DFT results

| Formula | Case | Method | Remark | Most negative segregation energy among the sites, from the most stable site in bulk Ru (negative = attractive) [eV] |
|---|---|---|---|---|
| Cl impurity at the hcp Ru (101̄1)[12̄10] symmetric tilt GB | 1.52 solute atoms per nm² | RPBE | the same calculation in r2SCAN missed its lab check | -0.61 |